PBEsol predicts that Hg4SSeTe2 (space group Amm2) has a theoretical band gap of 0.00 eV. PBE gives Al3As2Sb (space group P3m1) a cell volume per atom of 25.7 Å^3/atom. PBEsol gives AgCu5Sn2 (space group Pm) (+1% biaxial strain in the (010) plane) a lattice constant a of 4.918 angstrom, a unit cell dimension b of 4.299 angstrom, a lattice constant c of 5.588 angstrom, a density of 9.319 g/cc, an average distance from each atom to its closest neighbor of 2.641 angstrom and a shortest Ag nearest-neighbour distance of 2.671 angstrom. PBE+U gives BaCaO6TiZr (space group F-43m) a theoretical min. direct gap of 2.593 eV.